Simulation summary

dolomite-type BaB2TiO6 [R-3], +3% uniaxial strain along [0001] by r2SCAN0 -> computed lowest direct band-gap energy E_dir 5.511 eV
WCo₂Al [P4/mmm, tetragonal], on the lattice of NbCo2Al by PBE -> average nearest-neighbor distance ⟨dNN⟩ 2.536 Å, ⟨dNN⟩ (W site, 12-fold coordination) 2.701 Å
CaMnSO₂ [P4/mmm, tetragonal], at 2 GPa by PBE -> average DOS within approximately ±0.4 eV of the Fermi level 0.273 states/eV per atom, maximum spin magnetic moment on a single atom 2.531 μ_B
Ca₂TiSnO₆ [P4/mmm, tetragonal] by PBE -> mean atomic volume 12.6 Å^3/atom
Ta₂NbN₃ [P6̄2m, hexagonal], at 4 GPa by PBEsol -> a 5.161 Å, c-axis lattice parameter 2.880 Å, mass density 12.42 g cm⁻³, average nearest-neighbor distance ⟨dNN⟩ 2.074 Å, smallest first-neighbour distance of tantalum 2.141 Å, longest Ta bond length in the first coordination shell 2.141 Å
stannite Cu₂ZnSnSe₄, -0.8% biaxial strain in the (001) plane by HSE06 -> computed band-gap energy 0.62 eV; vs measured: unstrained Cu2ZnSnSe4 (kesterite): band gap = 1.0 eV (direct)
ScBa₂NbO₆ [P4/mmm, tetragonal] by MACE-MPA-0 (machine-learned potential) (remark: without LO-TO splitting) -> highest optical phonon frequency at Γ 717 cm^-1
2H-AlP by GFN1-xTB (tight binding) -> mean atomic volume 21.5 Å^3/atom
CdHgZnS3 [P3m1] by MACE-MPA-0 (machine-learned potential) -> mean atomic volume 24.5 Å^3/atom
Hf₂Pt₃S₂Se₈ [P3̄m1, trigonal] by PBE+D3(BJ) -> computed band-gap energy 0.00 eV
NaYBiI [P4/mmm, tetragonal] by r2SCAN+rVV10 (remark: doubtful: it includes the strain energy of another functional's geometry) -> ΔHf -1.23 eV per atom
PbSiCl6 [C2], +1.2% uniaxial strain along [100] by PBE+D3(BJ) -> electron effective mass 1.70 mₑ
Y3Sc4N7 [R-3m], R-3m order with 14% unlike pairs by LDA (remark: doubtful: it includes the strain energy of another functional's geometry) -> ΔE vs. R3m order 1.365 meV atom⁻¹
RhFe [Cmmm, orthorhombic] by PBEsol -> net magnetic moment μ 1.70 Bohr magnetons per atom; vs measured: RhFe (CsCl-type, Pm-3m): saturation moment per atom = 1.85 μB (polycrystal, 52.0 at.% Rh; high-temperature ferromagnetic phase, extrapolated to 0 K, magnetization)
Fe2PtPd3Ni2 [Amm2] by EAM (force field) -> mean atomic volume 13.1 Å^3/atom
YSc₃InN₅ [Cm, monoclinic], +3.6% uniaxial strain along [010] by LDA -> mean atomic volume 12.1 Å^3/atom